Compound  Symmetry  Case  Method  Result
cubic Si  Fd-3m, no. 227  decohesion at a (111) layer of interstitial copper atoms, Γ_Cu = 1.95 nm⁻² (1 per 4 primitive 2D cells), cell charge q = 0, cleaved between atomic planes spaced by 2.36 Å  r2SCAN meta-GGA  rigid separation energy (at a rigid opening of 0.25 Å) 0.244 J/m²; rigid separation energy (at a rigid opening of 0.45 Å) 0.616 J/m²; rigid separation energy (at a rigid opening of 0.52 Å) 0.756 J/m²; rigid separation energy (at a rigid opening of 0.65 Å) 1.016 J/m²; rigid separation energy (at a rigid opening of 0.9 Å) 1.481 J/m²; rigid separation energy (at a rigid opening of 1.4 Å) 2.217 J/m²
Cu  Fm-3m  cleavage through a sheet of In on Cu sites in the (111) plane, 4.52 In per nm² or 1 per 4 primitive cells of the plane, neutral cell, cut between atomic planes 2.06 Å apart  r2SCAN meta-GGA  rigid separation energy (rigidly separated, far apart) 2.498 J/m²